Within DFT (r2SCAN), ordered YPt<sub>2</sub>Ge<sub>1.5</sub>Si<sub>0.5</sub> [#115] is found to have a n(Ge 4p) per atom summed over filled states of 2.9, a band center ε_4p − E<sub>F</sub> of occupied Ge states of -4.26 eV, a n(Si 3p) per atom summed over filled states of 2.9 and a band center ε_3p − E<sub>F</sub> of occupied Si states of -4.32 eV.
Within r2SCAN+rVV10, SrTcO<sub>4</sub>I [#12] is found to have a n(Tc 4d) per atom summed over filled states of 4.2, an occupied Tc 4d band center relative to the valence band maximum of -6.29 eV, a n(O 2p) per atom summed over filled states of 4.7, an occupied O 2p band center relative to the valence band maximum of -3.96 eV, a n(I 5p) per atom summed over filled states of 5.7 and an occupied I 5p band center relative to the valence band maximum of -0.52 eV.
cobalt(II) fluorosulfate [#147] was studied in r2SCAN+U+rVV10, where its n(F 2p) per atom summed over filled states equals 5.4 and its occupied F 2p band center relative to the valence band maximum equals -5.61 eV.
Within DFT (r2SCAN), Cu<sub>8</sub>Zn<sub>3</sub> [#12] is found to have a n(Cu 3d) per atom summed over filled states of 9.8, a band center ε_3d − E<sub>F</sub> of occupied Cu states of -3.23 eV, a n(Zn 3d) per atom summed over filled states of 10 and a band center ε_3d − E<sub>F</sub> of occupied Zn states of -7.73 eV.
Within DFT (r2SCAN), Sc4BiSb2 [I-42d] is found to have a n(Sc 3d) per atom summed over filled states of 1.9, a band center ε_3d − E<sub>F</sub> of occupied Sc states of -2.05 eV, a n(Bi 6s) per atom summed over filled states of 1.7, a band center ε_6s − E<sub>F</sub> of occupied Bi states of -11.66 eV, a n(Bi 6p) per atom summed over filled states of 4.0 and a band center ε_6p − E<sub>F</sub> of occupied Bi states of -3.13 eV.
Within r2SCAN+U, barium hexafluoronickelate(IV) [#166] is found to have a n(Ba 5p) per atom summed over filled states of 6.0, an occupied Ba 5p band center relative to the valence band maximum of -8.49 eV, a n(Ni 3d) per atom summed over filled states of 7.7, an occupied Ni 3d band center relative to the valence band maximum of -3.69 eV, a n(F 2p) per atom summed over filled states of 5.6 and an occupied F 2p band center relative to the valence band maximum of -1.77 eV.
Within DFT (r2SCAN), lanthanum tantalate [#61] is found to have a n(La 5d) per atom summed over filled states of 1.1, an occupied La 5d band center relative to the valence band maximum of -2.59 eV, a n(La 4f) per atom summed over filled states of 0.2, an occupied La 4f band center relative to the valence band maximum of -1.58 eV, a n(Ta 5d) per atom summed over filled states of 2.3 and an occupied Ta 5d band center relative to the valence band maximum of -3.62 eV.
V<sub>6</sub>ReOs [#123] was studied in DFT (r2SCAN), where its n(V 3d) per atom summed over filled states equals 4.0, its band center ε_3d − E<sub>F</sub> of occupied V states equals -1.66 eV, its n(Re 5d) per atom summed over filled states equals 6.0, its band center ε_5d − E<sub>F</sub> of occupied Re states equals -2.77 eV, its n(Os 5d) per atom summed over filled states equals 6.9 and its band center ε_5d − E<sub>F</sub> of occupied Os states equals -3.31 eV.
Mg<sub>2</sub>VN<sub>3</sub> [#15] was studied in DFT (r2SCAN), where its n(V 3d) per atom summed over filled states equals 3.1, its occupied V 3d band center relative to the valence band maximum equals -3.88 eV, its n(N 2p) per atom summed over filled states equals 4.5 and its occupied N 2p band center relative to the valence band maximum equals -3.15 eV.
Sc3IrGe2 [Pnma] was studied in DFT (r2SCAN), where its n(Sc 3d) per atom summed over filled states equals 1.8, its band center ε_3d − E<sub>F</sub> of occupied Sc states equals -2.05 eV, its n(Ir 5d) per atom summed over filled states equals 8.1, its band center ε_5d − E<sub>F</sub> of occupied Ir states equals -3.13 eV, its n(Ge 4s) per atom summed over filled states equals 1.4 and its band center ε_4s − E<sub>F</sub> of occupied Ge states equals -8.86 eV.
DyAl3C3 [P63/mmc] was studied in DFT (r2SCAN), where its n(Dy 5d) per atom summed over filled states equals 2.0, its n(Al 3p) per atom summed over filled states equals 1.5, its n(C 2p) per atom summed over filled states equals 3.7 and its occupied C 2p band center relative to the valence band maximum equals -2.96 eV.
monoclinic Cl12NaPu5 [C2/m] was studied in r2SCAN+rVV10, where its n(Pu 6d) per atom summed over filled states equals 1.0, its band center ε_6d − E<sub>F</sub> of occupied Pu states equals -6.32 eV, its n(Pu 5f) per atom summed over filled states equals 5.8, its band center ε_5f − E<sub>F</sub> of occupied Pu states equals -0.64 eV, its n(Cl 3p) per atom summed over filled states equals 5.4 and its band center ε_3p − E<sub>F</sub> of occupied Cl states equals -5.86 eV.
Within DFT (r2SCAN), YAg2Al [Fm-3m] is found to have a n(Y 4d) per atom summed over filled states of 2.4, a band center ε_4d − E<sub>F</sub> of occupied Y states of -2.35 eV, a n(Ag 4d) per atom summed over filled states of 9.7, a band center ε_4d − E<sub>F</sub> of occupied Ag states of -5.27 eV, a n(Al 3p) per atom summed over filled states of 2.7 and a band center ε_3p − E<sub>F</sub> of occupied Al states of -2.41 eV.
TaFe<sub>2</sub>Ir [#123] was studied in DFT (r2SCAN), where its n(Ta 5d) per atom summed over filled states equals 4.1, its band center ε_5d − E<sub>F</sub> of occupied Ta states equals -3.07 eV, its n(Fe 3d) per atom summed over filled states equals 6.7, its band center ε_3d − E<sub>F</sub> of occupied Fe states equals -2.61 eV, its n(Ir 5d) per atom summed over filled states equals 8.0 and its band center ε_5d − E<sub>F</sub> of occupied Ir states equals -3.66 eV.
Within DFT (r2SCAN), Hf<sub>2</sub>Ni<sub>3</sub>Al<sub>5</sub> [#36] is found to have a n(Hf 5d) per atom summed over filled states of 3.2, a band center ε_5d − E<sub>F</sub> of occupied Hf states of -2.47 eV, a n(Ni 3d) per atom summed over filled states of 8.9, a band center ε_3d − E<sub>F</sub> of occupied Ni states of -2.36 eV, a n(Al 3p) per atom summed over filled states of 2.3 and a band center ε_3p − E<sub>F</sub> of occupied Al states of -3.49 eV.
BiSn<sub>3</sub>S<sub>6</sub> [#11] was studied in r2SCAN+rVV10, where its n(S 3p) per atom summed over filled states equals 4.6 and its band center ε_3p − E<sub>F</sub> of occupied S states equals -3.47 eV.
Within DFT (r2SCAN), ZrIr4Zn2Ga [P4/mmm] is found to have a n(Zr 4d) per atom summed over filled states of 3.1, a band center ε_4d − E<sub>F</sub> of occupied Zr states of -3.45 eV, a n(Ir 5d) per atom summed over filled states of 8.2, a band center ε_5d − E<sub>F</sub> of occupied Ir states of -2.90 eV, a n(Zn 3d) per atom summed over filled states of 10 and a band center ε_3d − E<sub>F</sub> of occupied Zn states of -7.24 eV.
Fr2PdI2Cl4 [I4/mmm] was studied in r2SCAN+rVV10, where its n(Pd 4d) per atom summed over filled states equals 8.6, its occupied Pd 4d band center relative to the valence band maximum equals -2.48 eV, its n(I 5p) per atom summed over filled states equals 5.1, its occupied I 5p band center relative to the valence band maximum equals -1.53 eV, its n(Cl 3p) per atom summed over filled states equals 5.5 and its occupied Cl 3p band center relative to the valence band maximum equals -2.20 eV.
Within DFT (r2SCAN), Ba2CeThN4 [P2/m] is found to have a n(Ba 5p) per atom summed over filled states of 5.9, an occupied Ba 5p band center relative to the valence band maximum of -12.84 eV, a n(Ce 5d) per atom summed over filled states of 1.8, an occupied Ce 5d band center relative to the valence band maximum of -1.91 eV, a n(Ce 4f) per atom summed over filled states of 0.9 and an occupied Ce 4f band center relative to the valence band maximum of -0.96 eV.
SrCuZnGa<sub>2</sub> [#119] was studied in DFT (r2SCAN), where its n(Cu 3d) per atom summed over filled states equals 9.7, its band center ε_3d − E<sub>F</sub> of occupied Cu states equals -3.02 eV, its n(Zn 3d) per atom summed over filled states equals 9.9, its band center ε_3d − E<sub>F</sub> of occupied Zn states equals -7.47 eV, its n(Ga 4s) per atom summed over filled states equals 1.4 and its band center ε_4s − E<sub>F</sub> of occupied Ga states equals -6.31 eV.
Ra<sub>2</sub>SrTeO<sub>6</sub> [#225] was studied in DFT (r2SCAN), where its n(Te 5s) per atom summed over filled states equals 0.7, its occupied Te 5s band center relative to the valence band maximum equals -8.47 eV, its n(Te 5p) per atom summed over filled states equals 1.2, its occupied Te 5p band center relative to the valence band maximum equals -4.51 eV, its n(O 2p) per atom summed over filled states equals 5.2 and its occupied O 2p band center relative to the valence band maximum equals -1.63 eV.
CaTi<sub>2</sub>Ir<sub>2</sub> [#139] was studied in DFT (r2SCAN), where its n(Ti 3d) per atom summed over filled states equals 2.9, its band center ε_3d − E<sub>F</sub> of occupied Ti states equals -2.34 eV, its n(Ir 5d) per atom summed over filled states equals 8.1 and its band center ε_5d − E<sub>F</sub> of occupied Ir states equals -3.22 eV.
Within DFT (r2SCAN), ordered Hf<sub>0.5</sub>Zr<sub>1.5</sub>CTe [#156] is found to have a n(Te 5p) per atom summed over filled states of 4.4 and a band center ε_5p − E<sub>F</sub> of occupied Te states of -4.23 eV.
Within DFT (r2SCAN), Eu<sub>3</sub>Ga<sub>4</sub>Ge<sub>6</sub> [#12] is found to have a n(Eu 5d) per atom summed over filled states of 1.6, a band center ε_5d − E<sub>F</sub> of occupied Eu states of -3.93 eV, a n(Eu 4f) per atom summed over filled states of 6.9, a band center ε_4f − E<sub>F</sub> of occupied Eu states of -0.42 eV, a n(Ga 4s) per atom summed over filled states of 1.0 and a band center ε_4s − E<sub>F</sub> of occupied Ga states of -7.15 eV.